Calculated properties

hcp Co
functional: DFT-PBEsol
cell length a: 2.454 Å
unit-cell edge length c: 3.961 Å
crystallographic density Dx: 9.472 g/cm³
nearest-neighbor distance averaged over all atoms: 2.435 Å
observed: a = 2.51, c = 4.09 Å (hcp, 298 K), density 8.9 g/cm³ (α, hcp, 293 K)

Ge3Si7 in Imm2
functional: DFT-PBEsol
cell length a: 3.889 Å
cell parameter along the b axis: 3.891 Å
unit-cell edge length c: 27.45 Å
crystallographic density Dx: 3.313 g/cm³
nearest-neighbor distance averaged over all atoms: 2.370 Å
shortest Si nearest-neighbour distance: 2.358 Å

ordered Sc0.5In0.5N in P4/nmm
functional: DFT-PBE
cell length a: 3.264 Å
unit-cell edge length c: 9.244 Å
crystallographic density Dx: 6.333 g/cm³
nearest-neighbor distance averaged over all atoms: 2.252 Å

tetragonal perovskite BaTiO3, biaxial ε∥ = +1%, (110) plane
functional: DFT-PBEsol
cell length a: 3.979 Å
unit-cell edge length c: 4.089 Å
crystallographic density Dx: 5.983 g/cm³
nearest-neighbor distance averaged over all atoms: 2.093 Å
shortest Ba nearest-neighbour distance: 2.793 Å
maximum first-shell bond length around barium: 2.913 Å
observed: unstrained BaTiO3 (tetragonal, P4mm): a = 3.994, c = 4.038 Å (powder, X-ray diffraction), density 6000 kg/m³

intermetallic Er4EuZn15 in R-3m
functional: PBE+U
cell length a: 6.127 Å
unit-cell edge length c: 35.74 Å

HfPtS2Te2, sheet, +2% uniaxial strain in its plane, at right angles to a shortest lattice vector
functional: DFT-PBEsol
cell length a: 3.730 Å
cell parameter along the b axis: 6.245 Å
nearest-neighbor distance averaged over all atoms: 2.518 Å
vertical distance between the top and bottom atoms: 3.264 Å
maximum first-shell bond length around tellurium: 2.874 Å
transverse in-plane strain ε_trans: -0.117 %

magnesium tin oxide MgSnO3 in R32, at 5 GPa
functional: DFT-r2SCAN
cell length a: 5.195 Å
unit-cell edge length c: 14.03 Å
crystallographic density Dx: 5.802 g/cm³
nearest-neighbor distance averaged over all atoms: 2.022 Å
shortest Sn–X distance (X any atom): 2.026 Å

niobium vanadium nickel carbide Nb2V2Ni2C in I-4m2
functional: DFT-PBE
cell length a: 8.053 Å
unit-cell edge length c: 11.24 Å

WSTe in P-3m1, biaxial ε∥ = -1.5%, (0001) plane
functional: PBE+D3(BJ)
cell length a: 3.271 Å
unit-cell edge length c: 13.05 Å
crystallographic density Dx: 9.430 g/cm³
nearest-neighbor distance averaged over all atoms: 2.514 Å
shortest W nearest-neighbour distance: 2.416 Å
maximum first-shell bond length around tungsten: 2.710 Å

CaIn2Si2 in P4mm, +0.5% uniaxial strain along [001]
functional: DFT-PBEsol
cell length a: 4.345 Å
unit-cell edge length c: 7.190 Å
crystallographic density Dx: 3.987 g/cm³
nearest-neighbor distance averaged over all atoms: 2.778 Å
shortest Si nearest-neighbour distance: 2.688 Å
maximum first-shell bond length around silicon: 3.169 Å

gallium aluminum nitride Ga5AlN6 in Cm, biaxial ε∥ = +4.5%, (100) plane
functional: DFT-PBE
cell length a: 16.25 Å
cell parameter along the b axis: 3.347 Å
unit-cell edge length c: 5.445 Å
crystallographic density Dx: 5.155 g/cm³
nearest-neighbor distance averaged over all atoms: 1.968 Å
shortest Al nearest-neighbour distance: 1.915 Å

copper indium gallium oxide Cu2InGaO4 in P-6m2, +0.75% strain applied along the [0001] axis
functional: DFT-PBE
cell length a: 3.178 Å
unit-cell edge length c: 23.46 Å
crystallographic density Dx: 6.080 g/cm³
nearest-neighbor distance averaged over all atoms: 1.930 Å
shortest O nearest-neighbour distance: 1.864 Å
maximum first-shell bond length around oxygen: 2.076 Å

Zr4Nb2CN5 in Pm
functional: DFT-PBEsol
cell length a: 5.536 Å
cell parameter along the b axis: 3.190 Å
unit-cell edge length c: 7.790 Å
crystallographic density Dx: 7.637 g/cm³
nearest-neighbor distance averaged over all atoms: 2.229 Å
lattice parameter β (conventional cell): 90.27 °

EuSc2PdSi3 in Pnma
functional: PBE+U
cell length a: 12.24 Å
cell parameter along the b axis: 4.158 Å
unit-cell edge length c: 10.60 Å

GaAlPSb in R3m
functional: DFT-PBEsol
cell length a: 4.087 Å
unit-cell edge length c: 20.13 Å
crystallographic density Dx: 4.266 g/cm³
nearest-neighbor distance averaged over all atoms: 2.437 Å
shortest P nearest-neighbour distance: 2.363 Å
maximum first-shell bond length around phosphorus: 2.454 Å

SrNbO2Se in P4/mmm, at 15 GPa
functional: DFT (LDA)
cell length a: 3.945 Å
unit-cell edge length c: 4.875 Å
crystallographic density Dx: 6.380 g/cm³
nearest-neighbor distance averaged over all atoms: 2.229 Å
shortest Nb nearest-neighbour distance: 1.972 Å
maximum first-shell bond length around niobium: 1.972 Å

sodium iodide Na2I3 in R-3c, at 8 GPa
functional: DFT-PBE
cell length a: 6.558 Å
unit-cell edge length c: 22.63 Å
crystallographic density Dx: 5.043 g/cm³
nearest-neighbor distance averaged over all atoms: 2.938 Å
Na-site bond length averaged over the 7 nearest neighbours: 3.005 Å

strontium copper chromium fluoride SrCuCrF6 in P-31c
functional: PBE+U
cell length a: 5.558 Å
unit-cell edge length c: 10.23 Å

CoNiSi4 in R-3m, +1% biaxial strain in the (0001) plane
functional: DFT-r2SCAN
cell length a: 3.805 Å
unit-cell edge length c: 18.39 Å
crystallographic density Dx: 4.969 g/cm³
nearest-neighbor distance averaged over all atoms: 2.296 Å
shortest Ni nearest-neighbour distance: 2.335 Å
maximum first-shell bond length around nickel: 2.343 Å

lithium zirconium molybdenum oxide Li2ZrMoO4 in P-6m2, biaxial ε∥ = +3%, (0001) plane
functional: DFT-PBEsol
cell length a: 3.021 Å
unit-cell edge length c: 10.35 Å
crystallographic density Dx: 5.378 g/cm³
nearest-neighbor distance averaged over all atoms: 2.087 Å
shortest Zr nearest-neighbour distance: 2.217 Å
maximum first-shell bond length around zirconium: 2.217 Å

Mn6MgInC2 in Fm-3m, no spin
functional: DFT-PBEsol
cell length a: 7.624 Å
crystallographic density Dx: 7.385 g/cm³
nearest-neighbor distance averaged over all atoms: 2.064 Å

barium iron aluminum oxide Ba2FeAlO5 in Imma
functional: PBE+U
cell length a: 5.764 Å
cell parameter along the b axis: 15.33 Å
unit-cell edge length c: 5.949 Å

ZrTi3N4 in C2/m
functional: DFT-PBEsol
cell length a: 10.07 Å
cell parameter along the b axis: 3.038 Å
unit-cell edge length c: 5.288 Å
crystallographic density Dx: 6.062 g/cm³
nearest-neighbor distance averaged over all atoms: 2.096 Å
lattice parameter β (conventional cell): 99.97 °

cotunnite HfO2, at 1.5 GPa
functional: DFT-PBE
cell length a: 5.546 Å
cell parameter along the b axis: 3.321 Å
unit-cell edge length c: 6.488 Å
crystallographic density Dx: 11.70 g/cm³
nearest-neighbor distance averaged over all atoms: 2.142 Å
shortest O nearest-neighbour distance: 2.135 Å
observed: HfO2 (phase not stated) at ambient pressure: density 10.108 g/cm³ (X-ray diffraction)